At the r²SCAN+rVV10 level, Ca7Ti6Nb2O24 (calcium titanium niobium oxide) (space group R32) shows a mean atomic volume of 12 A^3/atom.
At the DFT-r2SCAN level, PrIr2Si2 (praseodymium iridium silicide) (space group Pnma) shows a mean atomic volume of 19 A^3/atom.
According to DFT-HSE06, LiLuZnP2 (lithium lutetium zinc phosphide) (space group P3m1) has a mean atomic volume of 18 A^3/atom.
At the DFT-r2SCAN level, Fe4Mn5Sb2Se5 (space group I4/mmm) shows a mean atomic volume of 19 A^3/atom.